Cu2CdGeS3Te (Cm), (010)-oriented surface, 4.0 Å thick film | HSE06 hybrid DFT | computed smallest valence-to-conduction band gap at the same k-point 2.392 eV
Ru5CoAl6 (P4/mmm), neutral Ru vacancy (site 1 of 3), 24-atom cell | DFT (PBEsol) | DOS within ~0.4 eV of EF 0.699 states/eV per atom
Ag2RhCl6 (R-3), sheet, 1 layer | r²SCAN+D3(BJ)-ATM+SOC | ΔEf -0.68 eV per atom
Cu3FeSe4 (P-43m), aluminum at the iron position (Al_Fe), 1 in every 4 substituted | DFT (PBEsol) | DOS within ~0.4 eV of EF 0.481 states/eV per atom | spin polarization around the Fermi energy 42.70 % | net spin magnetisation per cell 7.023 μ_B | largest single-site spin moment (m_max) 2.397 μ_B
Zr4PtAg (P4/mmm), neutral Ag-on-Zr antisite (14-fold site), 24-atom cell, from the pure elements | r²SCAN+SOC | formation enthalpy 1.03 eV
La4AlSbS2 (P2/m) | DFT (PBEsol) | mean atomic volume 28.3 Å^3/atom
Ti6NO2 (P-31m) | MACE-MPA-0 (machine-learned potential) | stiffness matrix element C44 101.0 GPa | Voigt-Reuss-Hill Poisson ratio ν_VRH 0.275 | longitudinal sound speed in the polycrystalline material 7.981 km s⁻¹ | transverse elastic wave velocity in the polycrystal 4.444 km s⁻¹ | Debye temperature derived from elastic moduli 639.1 K
Sc2HfRu3 (P4/mmm), neutral Sc vacancy, 24-atom cell, from the pure elements | r²SCAN+SOC | formation enthalpy 5.38 eV